{"formula": "Pd2YCaSi4", "sg": "Amm2, no. 38", "xc": "DFT-r2SCAN", "permittivity at 633 nm (ε1)": 0.77, "permittivity at 633 nm (ε2)": 12}
{"formula": "Ni5Th", "sg": "P6/mmm, no. 191", "xc": "DFT-r2SCAN", "mean Bader basin volume (Th) [Å³]": 20.0, "mean Bader basin volume (Ni) [Å³]": 12.5}
{"formula": "MnCoIO6", "sg": "P-31c, no. 163", "xc": "r2SCAN+U", "formation energy [eV per atom]": -1.1}
{"formula": "Co4Fe3Mn", "sg": "P4/mmm, no. 123", "xc": "DFT-r2SCAN", "nearest neighbours (Fe–Co) [Å]": 2.45, "nearest neighbours (Mn–Co) [Å]": 2.48}